formula; symmetry; theory; elastic Debye temperature [K]
ZnCdAl4O8; #12; MACE-MPA-0 (machine-learned potential); 645.3